ZnCd3SSeTe2 in No. 25 / r2SCAN+rVV10 (remark: doubtful: it includes the strain energy of another functional's geometry) / ΔE_mix vs. Pmm2 Cd4SSeTe2 and Pmm2 Zn4SSeTe2 7.494 meV/atom